Calculated properties

Task: estimate the r2SCAN+U result for Pu2RbCl7 (Cmmm, orthorhombic).
Answer: ⟨q_Bader⟩(Rb) 0.92 e, ⟨q_Bader⟩(Pu) 2.09 e and ⟨q_Bader⟩(Cl) -0.73 e

Task: estimate the r2SCAN+rVV10 result for C12H10Br4Hg2N4 (P-1, triclinic).
Answer: ⟨q_Bader⟩(Hg) 0.79 e, ⟨q_Bader⟩(C) 0.29 e, ⟨q_Bader⟩(N) -1.07 e, ⟨q_Bader⟩(H) 0.12 e and ⟨q_Bader⟩(Br) -0.48 e

Task: estimate the DFT-r2SCAN result for sulvanite-type TaCu3Se4.
Answer: ⟨q_Bader⟩(Cu) 0.35 e, ⟨q_Bader⟩(Ta) 1.67 e and ⟨q_Bader⟩(Se) -0.68 e

Q: What does DFT-r2SCAN give for AgMnLa2C (P4/mmm, tetragonal)?
A: The ⟨q_Bader⟩(La) is 1.44 e, the ⟨q_Bader⟩(Mn) is 0.26 e, the ⟨q_Bader⟩(Ag) is -1.27 e and the ⟨q_Bader⟩(C) is -1.87 e.

Task: estimate the DFT-r2SCAN result for TiMgYS4 (Imma, orthorhombic).
Answer: ⟨q_Bader⟩(Y) 2.03 e, ⟨q_Bader⟩(Mg) 1.68 e, ⟨q_Bader⟩(Ti) 1.75 e and ⟨q_Bader⟩(S) -1.37 e

Task: estimate the DFT-r2SCAN result for In4RhCa (Cmcm, orthorhombic).
Answer: ⟨q_Bader⟩(Ca) 1.38 e, ⟨q_Bader⟩(Rh) -1.15 e and ⟨q_Bader⟩(In) -0.06 e

Task: estimate the DFT-r2SCAN result for Zn12Au2Ag5 (C2/m, monoclinic).
Answer: ⟨q_Bader⟩(Ag) -0.26 e, ⟨q_Bader⟩(Au) -0.86 e and ⟨q_Bader⟩(Zn) 0.25 e

Q: What does DFT-r2SCAN give for Ca3Ni2Ga4 (C2/m)?
A: The ⟨q_Bader⟩(Ca) is 1.36 e, the ⟨q_Bader⟩(Ni) is -0.72 e and the ⟨q_Bader⟩(Ga) is -0.66 e.

Q: What does DFT-r2SCAN give for ZnPt2ScSr (I-4m2, tetragonal)?
A: The ⟨q_Bader⟩(Sr) is 1.40 e, the ⟨q_Bader⟩(Sc) is 1.58 e, the ⟨q_Bader⟩(Pt) is -1.55 e and the ⟨q_Bader⟩(Zn) is 0.13 e.

Task: estimate the r2SCAN+rVV10 result for CdTlKGeTe4 (I222, orthorhombic).
Answer: ⟨q_Bader⟩(K) 0.79 e, ⟨q_Bader⟩(Tl) 0.46 e, ⟨q_Bader⟩(Cd) 0.60 e, ⟨q_Bader⟩(Ge) 0.45 e and ⟨q_Bader⟩(Te) -0.57 e

Q: What does DFT-r2SCAN give for Ag6Ca8Sr (R-3, rhombohedral)?
A: The ⟨q_Bader⟩(Sr) is 1.23 e, the ⟨q_Bader⟩(Ca) is 1.26 e and the ⟨q_Bader⟩(Ag) is -1.89 e.

Task: estimate the r2SCAN+rVV10 result for PbIBr2 (C2/m, monoclinic).
Answer: ⟨q_Bader⟩(Pb) 1.19 e, ⟨q_Bader⟩(I) 0.00 e and ⟨q_Bader⟩(Br) -0.60 e